DFT results

Si<sub>3</sub>N<sub>4</sub> (amorphous, 4.3 NH<sub>2</sub> + 4.3 NH per nm²), intact adsorbed Mo(NMe2)4, at a coverage of 0.86/nm² / r2SCAN on r2SCAN+rVV10 geometries (remark: one small patch, and a learned potential made the glass; the surface is metastable, as it has a lower form; partly dissociated, with a bond stretched by over 18%; a bond of the surface opens) / ΔE<sub>vac</sub> (adsorbate-covered minus adsorbate-free surface): -0.58 eV
2H-tungsten diselenide, tantalum interstitial / r2SCAN+rVV10 with HSE06 band edges (remark: a lower state may be missing) / ZPL (h⁺ capture at q = +1): 1.22 eV / reorganization energy for hole capture by the q = +1 defect: 0.02 eV / spectral width of the emission at T = 300 K (h⁺ capture, initial q = +1): 0.08 eV
wurtzite AlN with Zn on 8.33% of the cation sites and Ti on 8.33% of the cation sites, (0001) film at +1% biaxial strain, one quasi-random Al40Zn4Ti4N48 cell / DFT (r2SCAN) (remark: not checked against measurements) / c-axis longitudinal acoustic velocity with piezoelectric stiffening: 9.79 km s⁻¹
gaseous InCl2(StBu), name: (tert-butanethiolato)dichloroindium / ωB97M-V//ωB97X-D3(BJ) / S 3p weight in the hole orbital created by vertical ionization: 86 % / √⟨r²⟩ of the orbital emptied upon vertical ionization: 1.6 Å
gas-phase reaction Si(nPr)(OMe)3 → SiH(nPr)(OMe)2 + HCHO / CCSD(T)//PBE0-D3(BJ) (remark: not checked against measurements) / enthalpy of reaction at 298 K: 204.1 kJ mol⁻¹
dehydrated a-SiO<sub>2</sub> (1.4 free OH nm⁻², strained and exposed Si), tetrakis(ethylmethylamido)hafnium adsorbed, in-plane cell area 1.45 nm² / transition-state theory on r2SCAN+rVV10 (remark: not checked against measurements; one patch of a glass that a learned potential made; the slab has a lower form) / activation energy for molecular desorption from the Arrhenius equation at 250 °C: 3.50 eV / log10(ν<sub>des</sub> / s⁻¹) for desorption of the intact molecule at 250 °C: 24.0 / log10[k<sub>des</sub>,mol (s⁻¹)] at 150 °C: -17.7 / log10[k<sub>des</sub>,mol (s⁻¹)] at 250 °C: -9.7 / log10[k<sub>des</sub>,mol (s⁻¹)] at 350 °C: -4.3 / log10[k<sub>des</sub>,mol (s⁻¹)] at 450 °C: -0.4
second transition state in the aqueous cleavage of the Al-O bond of Al(OH)2(H2O)-OSi(OH)3 (a cluster model of a silicate of Al) by two HF, 3 further explicit waters, etchant at 1 mol/L, its parts already together, a path on which the metal first binds the new group; at this point: Al-F forms / B3LYP-D4/C-PCM / Al–O(leaving group) distance: 1.757 Å / absolute value of the imaginary frequency: 145 cm^-1 / Al···F distance for the bond being formed: 2.592 Å / forming bond–leaving group bond angle: 87 °
interstitial H at the metastable form of the coincidence interface of Si-terminated NiSi2(111) with N-terminated TiN(111), 1 solute per 0.88 nm², 7:12 surface unit cell match, twist angle 10.9°, TiN strain -2.8% and -2.8% / DFT (r2SCAN) (remark: this method missed its lab check; an idealized interface, with no sites tried inside the TiN; the clean interface may be only metastable; the conductor would break within itself first; the fracture surfaces are metastable) / ΔW<sub>sep</sub> per solute atom (Rice-Wang), solute on the TiN fracture surface, negative for embrittlement: -1.50 eV / change in work of separation per unit area, solute on the TiN fracture surface: -0.27 J/m^2
GaN (P63mc) with Be on 6.25% of the Ga sites (2.7×10²¹ cm⁻³), periodic array of neutral dopants, at the undoped r2SCAN lattice, no spin-orbit coupling / DFT (r2SCAN) (remark: not checked against measurements; the Fermi level is uncertain) / valence band maximum relative to the Fermi level: 0.235 eV / E<sub>C</sub> − E<sub>F</sub>: 2.593 eV
tantalum nitride (space group P-6m2), structure type WC, tensile axis ∥ [10-11], other σ<sub>ij</sub> = 0 / DFT (r2SCAN) / separation of the tantalum–nitrogen neighbours most extended by the load at 0% applied tensile strain: 2.226 Å / separation of the tantalum–nitrogen neighbours most extended by the load at 1% applied tensile strain: 2.247 Å / separation of the tantalum–nitrogen neighbours most extended by the load at 2.5% applied tensile strain: 2.280 Å / separation of the tantalum–nitrogen neighbours most extended by the load at 5% applied tensile strain: 2.342 Å / separation of the tantalum–nitrogen neighbours most extended by the load at 7.5% applied tensile strain: 2.420 Å / separation of the tantalum–nitrogen neighbours most extended by the load at 10% applied tensile strain: 2.510 Å
freestanding (111)-oriented ZrO<sub>2</sub> thin film 3 cation layers thick, cut from the ferroelectric orthorhombic Pca2_1 phase, polar c axis, coverage of 4 H<sub>2</sub>O per 46 Å² on each face / r2SCAN on r2SCAN+rVV10 geometries (remark: the same calculation in r2SCAN+rVV10 missed its lab check; includes the effect of the field from its faces' net charge) / average adsorption energy E<sub>ads</sub> per H<sub>2</sub>O molecule, referenced to the clean slab (negative if favourable): -1.126 eV
isolated Rh atom on defective free-standing ML 1T-PtS<sub>2</sub> (one V_S, upper S sublayer) / r2SCAN+rVV10 (remark: not checked against measurements) / through-layer migration barrier for an atom landing on the upper face, relative to its landing site: 2.74 eV / bottom-to-top penetration barrier (E<sub>b</sub>) from the as-landed adsorbed state: 1.69 eV
amorphous mixed oxide of indium, gallium and zinc in the atomic proportions 2:1:3, O atom (bonded to 2 In and 1 Zn; to 3 In and 1 Zn without the defect; 3.72 Å from the defect) at interstitial H (charge -1; as a hydroxyl; nearest metals Zn at 2.4 Å, Zn at 2.6 Å, In at 2.7 Å, In at 2.7 Å and Zn at 2.8 Å) / DFT (r2SCAN) (remark: not checked against measurements; a learned potential made the glass; it may ionize in a larger cell; metals trap two of the electrons, and in HSE06 such forms are almost never as stable as charge +1; includes a lasting rearrangement of the glass; without the cell's charged background, about 0.2 eV higher per unit of positive charge; with the core hole its sign may differ) / initial-state chemical shift of the O 1s binding energy from its mean in the defect-free film: -0.36 eV / initial-state oxygen 1s core-electron binding energy minus that of the same atom without the defect: -0.32 eV
SiH(NMe2)3 adsorbed on Si(111), with one H on each top Si atom, coverage 0.87 per nm², intact / r2SCAN+rVV10 / closest-contact distance between adsorbate Si and surface H atoms not bonded to each other: 3.00 Å / largest change in C–H bond distance upon adsorption: -0.011 Å
gas-phase dissociative electron attachment e⁻ + AlCl2(NHtBu) → AlCl2⁻ + NHtBu / B2GP-PLYP-D3(BJ)//ωB97X-D3(BJ) (remark: not checked against measurements) / E<sub>th</sub> (thermochemical, 0 K): 2.06 eV
alpha-alumina (space group R-3c), nitrogen–vacancy complex (N<sub>O</sub>–V<sub>O</sub>), charge +2, spin 1/2, about C1 symmetry, nucleus: Al with 4 O at 1.80 to 1.92 Å and 1 N at 1.92 Å, 1.92 Å from the atom with the most spin / PBEsol on HSE06 geometries / ²⁷Al C<sub>Q</sub>: 9.81 MHz / spin-up minus spin-down electron count in the atom's Voronoi cell: -0.005 electrons
vitreous Si<sub>4</sub>O<sub>5</sub>N<sub>2</sub>, one H2O molecule, site of lowest insertion energy in one supercell, nearest atom of the unperturbed glass 2.82 Å from its center, tightest contact H–O 2.04 Å / r2SCAN on r2SCAN+rVV10 geometries (remark: not checked against measurements; a learned potential made the glass; for the intact gas, which may also react with the glass) / E(host + dissolved gas) − E(host) − E(free gas): -0.39 eV
ZrO<sub>2</sub> in the polar orthorhombic phase (space group Pca2_1, No. 29) with uncompensated V_O on 4.69% of O sites, stress-free Zr<sub>32</sub>O<sub>61</sub> cell, monodomain, 1 = long axis, 3 = polarization direction with fluorite as the nonpolar reference / DFT (r2SCAN) (remark: not checked against measurements) / 33 component of the piezoelectric stress tensor e: -2.00 C m⁻² / 31 component of the piezoelectric stress tensor e: -1.59 C m⁻² / 32 component of the piezoelectric stress tensor e: -1.78 C m⁻² / 15 component of the piezoelectric stress tensor e: -0.25 C m⁻² / 24 component of the piezoelectric stress tensor e: 0.70 C m⁻²
NMe3 adsorbed on 4H-SiC(0001), with one OH on each top Si atom, undissociated, 1.02 molecules/nm² / rev-vdW-DF2//r2SCAN+rVV10 (remark: not checked against measurements; an idealized termination) / adsorbate binding energy E<sub>b</sub> (more negative = stronger binding): -0.56 eV
Cu at the coincidence interface of Ru(0001) with N-terminated WC-type TaN(0001), one solute atom per 1.01 nm², matched at 16:13 surface cells, rotated by 13.9°, TaN strained by 2.2% and 2.2% / DFT (r2SCAN) (remark: this method missed its lab check; an idealized interface, with no sites tried inside the TaN; the fracture surfaces are metastable) / change in ideal work of separation per segregant atom, Rice-Wang thermodynamic model, segregant on the Ru fracture surface (negative if embrittling): 0.05 eV / areal change in interface separation energy caused by the solute, solute left on the Ru surface: 0.01 J/m^2
Sr + Xe system (two neutral atoms in free space), lowest-lying state found, central collision (b = 0), energy in the centre-of-mass frame / scalar-relativistic LDA (remark: not checked against measurements) / distance of closest approach r<sub>0</sub> at E = 1 eV: 2.704 Å / distance of closest approach r<sub>0</sub> at E = 3 eV: 2.366 Å / distance of closest approach r<sub>0</sub> at E = 10 eV: 1.998 Å / distance of closest approach r<sub>0</sub> at E = 30 eV: 1.658 Å / distance of closest approach r<sub>0</sub> at E = 100 eV: 1.282 Å / distance of closest approach r<sub>0</sub> at E = 300 eV: 0.970 Å
[1-100] symmetric tilt grain boundary with (22-41) boundary plane in hcp Zr / DFT (r2SCAN) (remark: r2SCAN puts another bulk phase lower; may depend on the cell's size; the boundary is a wide layer) / maximum interstitial hole radius (hole center to nearest nucleus): 2.47 Å
breakdown of CHOH already adsorbed on Ni/Si-terminated NiSi(111) into CH* and OH* / harmonic transition-state theory on rev-vdW-DF2 (remark: this method missed its lab check on barriers) / log10 of the forward rate constant in s⁻¹ at 200 °C: 12.5 / log10 of the forward rate constant in s⁻¹ at 300 °C: 12.6 / log10 of the forward rate constant in s⁻¹ at 400 °C: 12.7 / 300 °C reverse rate constant per site at unit coverages, log10(k/s⁻¹): -3.5
reaction AlBr<sub>2</sub>(g) + e⁻ → AlBr⁺(g) + Br(g) + 2e⁻ / ωB97M-V//ωB97X-D3(BJ) (remark: not checked against measurements) / E<sub>th</sub> (thermochemical, 0 K): 11.23 eV